Computed values

## tetragonal ScZrRuGa in P4mm, V_Ru⁰ defect, 32-atom supercell
HSE results
near-Fermi-level density of states (DOS, window half-width ≈ 0.4 eV): 0.252 states/eV per atom

## trigonal Pt5S3Se5Te2 in P3m1, Bi_Se defect (site 5 of 5), 5% Bi substitution
HSE06+D3(BJ) results
remark: doubtful: it relaxed to a cell whose proportions differ from the given one's by over 8%
near-Fermi-level density of states (DOS, window half-width ≈ 0.4 eV): 0.180 states/eV per atom

## SnGe2 in Cm
BEEF-vdW results
remark: doubtful: the average over energy may be far from the value at the Fermi level itself, and can even change the other way
near-Fermi-level density of states (DOS, window half-width ≈ 0.4 eV): 0.113 states/eV per atom

## hexagonal SrPd2Ga3 in P6/mmm, Zr_Sr defect, 16.7% Zr substitution
HSE results
near-Fermi-level density of states (DOS, window half-width ≈ 0.4 eV): 0.380 states/eV per atom